ScAgAuGa [F4̄3m] was studied in r2SCAN, where its real relative permittivity (n² − k²) at 633 nm equals -15 and its imaginary relative permittivity (2nk) at 633 nm equals 19. Within r²SCAN+rVV10, RbAgSnTe3 [P21/m] is found to have a Rb 4p orbital occupancy per atom of 6.0, a DOS-weighted average of E − EF over occupied Rb 4p states of -11.55 eV, an Ag 4d orbital occupancy per atom of 9.9, a DOS-weighted average of E − EF over occupied Ag 4d states of -4.27 eV, a Sn 5s orbital occupancy per atom of 1.5 and a DOS-weighted average of E − EF over occupied Sn 5s states of -7.64 eV. V₃Au₂ [I4/mmm] was studied in r2SCAN, where its ε2 at 3 eV excluding the intraband (Drude) term equals 16 and its ε2 at 5 eV excluding the intraband (Drude) term equals 9.5. ThPS [P4/nmm] was studied in r2SCAN, where its Th 6d orbital occupancy per atom equals 2.4, its Th 5f orbital occupancy per atom equals 0.7, its DOS-weighted average of E − EF over occupied Th 5f states equals -2.88 eV, its P 3p orbital occupancy per atom equals 3.4, its DOS-weighted average of E − EF over occupied P 3p states equals -3.46 eV and its S 3p orbital occupancy per atom equals 4.5. Within r2SCAN, Y₈CP₃S₃ [R3̄m] is found to have a second-order elastic constant C11 of 158 GPa, a second-order elastic constant C12 of 42.9 GPa, a second-order elastic constant C13 of 56.3 GPa, a second-order elastic constant C33 of 153 GPa, a second-order elastic constant C44 of 72.0 GPa and a second-order elastic constant C14 of -16.7 GPa. Within r2SCAN, NiSiAsO [P4/nmm] is found to have a main component Vzz of the EFG tensor at As of -12.8 ×10²¹ V/m², a ηQ(As) of 0.00, a size of the As NMR quadrupolar coupling CQ of 96.4 MHz, a highest NQR transition frequency for As of 48.2 MHz, a main component Vzz of the EFG tensor at O of -0.17 ×10²¹ V/m² and a ηQ(O) of 0.00. RhIrAl₂ [Fm3̄m] was studied in r2SCAN, where its Rh 4d orbital occupancy per atom equals 8.5, its DOS-weighted average of E − EF over occupied Rh 4d states equals -3.77 eV, its Ir 5d orbital occupancy per atom equals 8.2, its DOS-weighted average of E − EF over occupied Ir 5d states equals -3.97 eV, its Al 3p orbital occupancy per atom equals 2.1 and its DOS-weighted average of E − EF over occupied Al 3p states equals -5.30 eV. TaW₄Mo₃ [Pmmm] was studied in r2SCAN, where its V/N equals 16.0 Å³ per atom.